Compound  Symmetry  Method  Result  measured
perovskite TlMnF₃  -  r2SCAN+U fit to orders  magnon band width W_mag (fit to spin configurations) 10 meV; Weiss constant from a fit to ordered spin states -106 K; magnon velocity v_m by energy-mapping analysis 3.6 km/s; Néel temperature in the mean-field approximation from a fit to the energies of magnetic configurations 94 K  Curie-Weiss temperature = -125 K (cubic)
La2NiCrO6  P21/c  r2SCAN+U fit to orders  magnon band width W_mag (fit to spin configurations) 68 meV; Weiss constant from a fit to ordered spin states 119 K; spin-wave stiffness D from energy mapping 54 meV Å²  -